Computed values

* monoclinic HfO2 (space group P2_1/c), Cd at the Hf position, net magnetization 1 μB (q = +1), 0 μB (q = 0): r²SCAN (remark: the same atoms are lower as another defect; the host also self-traps holes; from an extrapolated curve; such barriers missed their lab check, and real ones can be far lower) ΔE_b for hole capture, q = 0 (classical, from potential energy curves along the configuration coordinate) 0.13 eV, ΔE_b for h⁺ capture (Marcus), initial charge state 0 0.16 eV